We ran r²SCAN on ZnPd₄La (space group F4̄3m) and found that its DOS within ~0.2 eV of EF is 0.385 states/eV per atom and its relative energy vs. the Cmmm polymorph is 128.1 meV per atom.
We ran r²SCAN on AlLaO (space group P4/nmm) (+1% biaxial strain in the (001) plane) and found that its DOS within ~0.2 eV of EF is 0.493 states/eV per atom, its ΔE vs. the undeformed cell is 1.498 meV per atom and its average in-plane normal stress (+ tensile, − compressive) is 1.133 GPa.
We ran LDA on AgNiCo₈ (space group P3m1) and found that its DOS within ~0.2 eV of EF is 0.854 states/eV per atom, its spin polarisation of the electronic states near the Fermi level is -56.89 % and its maximum site-projected spin moment is 1.563 Bohr magnetons.
We ran BEEF-vdW on Ga₄STe₅ (space group C2/m) and found that its DOS within ~0.2 eV of EF is 0.392 states/eV per atom.
We ran rev-vdW-DF2 on MoReS4 (space group P-6m2) (at 1 GPa) and found that its DOS within ~0.2 eV of EF is 0.600 states/eV per atom and its maximum site-projected spin moment is 0.000 Bohr magnetons.
When AlLiCu₄ (space group C2/m) (+1% uniaxial strain along [001]) is calculated with PBEsol, the DOS within ~0.2 eV of EF is 0.292 states/eV per atom, the ΔE vs. the undeformed cell is 0.410 meV per atom and the σ_uniaxial (tensile > 0) is 1.038 GPa.
When SnCo₂Fe (space group P4/mmm) is calculated with LDA (remark: doubtful: it relaxed to a cell whose proportions differ from the given one's by over 8%), the DOS within ~0.2 eV of EF is 1.224 states/eV per atom, the average vF is 1.686 10⁵ m/s, the spin polarisation of the electronic states near the Fermi level is -74.48 %, the maximum site-projected spin moment is 2.429 Bohr magnetons, the E_MCA (positive: easy axis, negative: easy plane) is -0.011 meV per atom and the MCA energy density (+ easy axis, − easy plane) is -0.139 MJ/m³.
We ran HSE06 on Cu₃Sr₂O₅ (space group Cmmm) (+1.6% uniaxial strain along [100]) and found that its DOS within ~0.2 eV of EF is 0.256 states/eV per atom, its ΔE vs. the undeformed cell is 1.675 meV per atom and its σ_uniaxial (tensile > 0) is 2.568 GPa.